When a v_Ta[0] center in Al1 Si1 Ta4 (P4/mcc) (24-site supercell) is calculated with HSE06, the D(E) averaged from about 0.4 eV below to about 0.4 eV above EF is 0.420 states/eV per atom.